Calculated properties

[r²SCAN] δ-Al₃Ni₂ (P3̄m1), uniaxial [112̄0] strain of -2% (remark: without LO-TO splitting): highest optical phonon frequency at Γ = 391 cm⁻¹
[PBEsol+SOC] Pb₆SiO₈ (F4̄3m): calculated lowest direct bandgap = 2.268 eV
[BEEF-vdW] LaYO₃ (P3m1), m/n superlattice, m = 3, n = 3: mean atomic volume = 15.4 Å3/atom
[GGA-PBEsol] beta-Lu₂Si₂O₇, external pressure of 12 GPa: frequency of the lowest Γ-point optical mode (negative values denote imaginary frequencies) = 85.71 cm⁻¹, mean electronic dielectric constant ε∞ = 3.393, orientationally averaged refractive index in the long-wavelength limit = 1.842 [measured: Lu2Si2O7 (C2/m): refractive index = 1.74 (Ce-doped)]
[DD-r2SCANH] ZnS (P3m1), ε_biax = -1.5% in the (101̄0) plane: calculated lowest direct bandgap = 3.954 eV [measured: unstrained ZnS (zincblende, F-43m): band gap = 3.68 eV (300 K)]
[HSE] Zr3C2 (P-3m1): bulk modulus = 149 GPa
[GGA-PBEsol] Ca₅VO₆ (C2/m), uniaxial [010] strain of -2% (remark: not the ground state): mean atomic volume = 12.6 Å3/atom
[r²SCAN] AlGaNP (P1), uniaxial [100] strain of +2.25%: first-shell P bond distance (max.) = 2.358 Å, strain averaged over the two transverse directions = -0.506 %
[GGA-PBEsol] Pb2SrS3 (P-3m1) (remark: doubtful): mean electronic dielectric constant ε∞ = 9.428, orientationally averaged refractive index in the long-wavelength limit = 3.071
[r²SCAN] MgZn₅O₆ (P3̄m1), uniaxial [0001] strain of +0.5%: energy difference ΔE with respect to the unstrained lattice = 0.198 meV atom⁻¹, uniaxial stress (+ tensile, − compressive) = 1.319 GPa
[vdW-DF2] P2Te2S (R-3m) (remark: without LO-TO splitting): highest optical phonon frequency at Γ = 294 cm⁻¹
[mBEEF] LaNiCu₂ (R3̄m): density of states N(E) averaged over approximately EF ± 0.2 eV = 0.799 states/eV per atom, average electron speed at the Fermi level = 3.044 10⁵ m/s
[HSE] VSi₂ (Fddd), -1.5% equibiaxial strain in (100), other strain components zero: density of states N(E) averaged over approximately EF ± 0.2 eV = 0.265 states/eV per atom, energy difference ΔE with respect to the unstrained lattice = 8.972 meV atom⁻¹, mean in-plane stress σ∥ (positive = tensile) = -8.008 GPa
[PET-OMat-S (machine-learned potential)] MgHgSe₂ (R3m): mean atomic volume = 28.8 Å3/atom
[r²SCAN] Ba₂Zn₃ (Immm), at the lattice parameters of Ca₂Zn₃: density of states N(E) averaged over approximately EF ± 0.2 eV = 0.479 states/eV per atom, ħω_p (directional average) = 4.092 eV, directionally averaged resistivity–mean free path product = 17.72 10⁻¹⁶ Ω m²
[GGA-PBEsol] InGa₄AlN₆ (P3m1): average electron effective mass = 0.16 mₑ
[r2SCAN+SOC] BeSiSb₂ (I4̄2d): mean atomic volume = 24.6 Å3/atom
[LDA+U] TlMgZnBO₃Br₂ (R3): mean atomic volume = 21.4 Å3/atom
[DFT-LDA] ST12 Si: calculated band gap Eg = 1.11 eV [measured: Si (adamantine, Fd-3m): band gap = 1.12 eV (300 K)]
[r²SCAN] SrAgIn₂Ge (I4mm): mean atomic volume = 24.9 Å3/atom
[HISS] Ta₂WGe₆ (C222): calculated band gap Eg = 0.00 eV
[SCAN] Sr₂AlBiO₆ (I4/m): calculated lowest direct bandgap = 1.365 eV
[AM05] Ti2Mo2C3 (C2/m): mean atomic volume = 11.1 Å3/atom
[GGA-PBEsol] InAlB2Sb4 (Pmm2): mean atomic volume = 24.2 Å3/atom
[GGA-PBEsol] Au₄MnCu (P2/m): density of states N(E) averaged over approximately EF ± 0.4 eV = 0.399 states/eV per atom, spin polarization near the Fermi level = -25.82 %, maximum phonon frequency at Γ (simulation cell) = 224.8 cm⁻¹, largest on-site spin moment = 3.935 μB
[GGA-PBEsol] CoAl2 (Fm-3m): bulk modulus = 125 GPa
[GGA-PBEsol] CaMg₃Te₄ (Pm3̄m) (remark: doubtful: the gap is so narrow that the bands may be inverted): average electron effective mass = 0.21 mₑ
[r²SCAN] Ga3AlP4 (P3m1) (remark: without LO-TO splitting): highest optical phonon frequency at Γ = 451 cm⁻¹
[GGA-PBEsol] CaZnOS (P63mc): mean atomic volume = 16.9 Å3/atom
[HISS+SOC] Cu2HgSiSe4 (I-42m): calculated lowest direct bandgap = 1.461 eV, hole conductivity effective mass (directional harmonic mean) = 0.289 mₑ
[GGA-PBEsol] K₂CaCl₄ (C2/m), ε_biax = +1% in the (010) plane: frequency of the lowest Γ-point optical mode (negative values denote imaginary frequencies) = 70.83 cm⁻¹, mean electronic dielectric constant ε∞ = 2.611, orientationally averaged refractive index in the long-wavelength limit = 1.616
[MACE-MPA-0 (machine-learned potential)] Pt5Ag (Cmmm): mean atomic volume = 15.8 Å3/atom